DFT results

| crystal | system | method | remark | ¹⁷O C_Q [MHz] | asymmetry ηQ of the quadrupole coupling tensor |
|---|---|---|---|---|---|
| amorphous In-Ga-Zn-O (In:Ga:Zn = 2:2:1) | O atom (of a hydroxyl; neighbours Zn at 1.99 Å (which has 4 O), Ga at 2.05 Å (5 O), In at 2.24 Å (4 O); H at 0.977 Å; 0.98 Å from the defect) at interstitial H (charge -1; as a hydroxyl; nearest metals Ga at 2.3 Å, In at 2.4 Å, In at 2.4 Å, Zn at 2.5 Å and Ga at 2.5 Å) | LAK on r2SCAN geometries | such values missed their lab check; a learned potential made the glass; it may ionize in a larger cell; metals trap two of the electrons, and in HSE06 such forms are almost never as stable as charge +1 | -5.75 | 0.62 |
| a-Ga-Zn-O (cation ratio Ga:Zn = 2:1) | O atom (bonded to 3 Ga; 2.47 Å from the defect) at interstitial H (charge -1; as H on metal; nearest metals Ga at 1.6 Å, Ga at 1.9 Å, Ga at 2.6 Å, Zn at 2.7 Å and Zn at 3.2 Å) | r2SCAN meta-GGA | such values missed their lab check; a learned potential made the glass; usually not the lowest form at this charge | 5.54 | 0.45 |
| amorphous In-Ga-Zn-O (In:Ga:Zn = 3:1:2) | O atom (bonded to 1 In and 3 Zn; to 1 In and 4 Zn without the defect; 2.72 Å from the defect) at an O vacancy holding two H (charge 0; as two H on metals; the missing O was bonded to 2 In, 1 Ga and 1 Zn; nearest metals In at 2.1 Å, In at 2.1 Å, Ga at 2.3 Å, Zn at 2.8 Å and Ga at 3.3 Å) | r2SCAN meta-GGA | such values missed their lab check; a learned potential made the glass; includes a lasting rearrangement of the glass; the sign means little, as η is near 1 | 2.35 | 0.98 |
| a-In-Zn-O (cation ratio In:Zn = 1:3) | O atom (bonded to 4 Zn; 3.34 Å from the defect) at an O vacancy (charge 0; the missing O was bonded to 4 Zn; nearest metals Zn at 1.5 Å, Zn at 1.9 Å, Zn at 2.2 Å, Zn at 2.3 Å and Zn at 3.3 Å) | r2SCAN meta-GGA | such values missed their lab check; a learned potential made the glass; includes a lasting rearrangement of the glass | 1.02 | 0.87 |